Computed values

Compound  Space group  System  Theory  Remark  Result
dissociative attachment process e + CrO2F2 → F⁻ + CrO2F in the gas phase  -  -  r²SCAN-D4//ωB97X-D3(BJ)  not checked against measurements; the double hybrid and the other functionals disagree  thermochemical threshold at 0 K 1.49 eV
amorphous SiO2 with a free OH density of 1.4 nm⁻²  -  etch step (*O)3SiF + HF(g) + HF(g) → (*O)2SiF2 + *OH + HF(g) (HF breaking the Si-O back bond, with a second HF as the proton's relay), at the Si that starts bonded to F at 1.58, O at 1.62, O at 1.64 and O at 1.66 Å, whose 1.66 Å bond breaks, 1.45 nm² cell  r²SCAN+rVV10  one patch of a glass that a learned potential made; one site of one small amorphous model; the surface is metastable, as it has a lower form  Si-F distance at the transition state (a bond that the reaction forms) 2.10 Å; F-H distance at the transition state (a bond that the reaction forms) 1.22 Å; O-H distance at the transition state (a bond that the reaction forms) 1.20 Å; F-H distance at the transition state (a bond that the reaction breaks, shorter of two) 1.08 Å; F-H distance at the transition state (a bond that the reaction breaks, longer of two) 1.15 Å; scissile Si–O bond length in the transition structure 1.83 Å
cleavage of hydrogen from surface-bound CH3N(CH2)CH3, with CH3N(CH)CH3 and H both staying adsorbed, on Al3Ti(110) terminated by aluminum  -  -  harmonic transition-state theory on r²SCAN+rVV10//rev-vdW-DF2  the same calculation in rev-vdW-DF2 missed its lab check on barriers  log10 k_f(200 °C) in s⁻¹ 4.0; log10 k_f(300 °C) in s⁻¹ 5.6; log10 k_f(400 °C) in s⁻¹ 6.7; 300 °C reverse rate constant per site at unit coverages, log10(k/s⁻¹) 9.9
N_S defect in a free-standing 1T-HfS2 monolayer  -  -  dielectric-dependent range-separated hybrid r²SCAN  -  stable defect charge q (E_F = midgap) -1 e; highest thermodynamically stable charge state 1 e; minimum stable defect charge q_min -1 e
cubic indium oxide  -  Ni atom occupying an In lattice site, on the In site with 6 O neighbours at a mean 2.18 Å, net spin 0 μB at charge +1 and 1 μB at charge 0  HSE  a lower electronic state was found; from an extrapolated curve; such barriers missed their lab check, and real ones can be far lower  classical e⁻ capture barrier (CCD curve crossing, q_initial = +1) 0.07 eV
2H-molybdenum disulfide  P63/mmc, No. 194  O atom occupying a S lattice site adjacent to a P atom occupying a S lattice site, 2H polytype, at the measured lattice, charge -1  r²SCAN  such values missed their lab check, which had only other elements  initial-state Mo 3d core-level binding-energy shift relative to the perfect crystal, averaged over 3 atoms 1.8 Å from the defect center -0.48 eV; initial-state S 2p core-level binding-energy shift relative to the perfect crystal, averaged over 6 atoms 3.4 Å from the defect center -0.37 eV; initial-state S 2p core-level binding-energy shift relative to the perfect crystal, averaged over 6 atoms 3.6 Å from the defect center -0.49 eV
bare Co(0001)  -  ordered monolayer of the sulfonic acid C4H10O3S (R-SO3H → RSO3* + ½ H2, R = butyl), 3.81 molecules per nm², 1 per cell  optB88-vdW on rev-vdW-DF2 geometries  this kind of calculation missed its lab check; such changes were mostly too negative; noisy by about 0.05 eV  ΔΦ -0.49 eV
the gas-phase reaction Al(CH3CH(CH2)CH3)2Cp → Al(CH3CH(CH2)CH3)2 + Cp  -  -  a collision-limit estimate on r²SCAN-D4//PBE0-D3(BJ) with Lindemann falloff  not checked against measurements  upper bound on the rate constant as log10(k/s⁻¹), 300 °C, 100 Pa N2 -8.9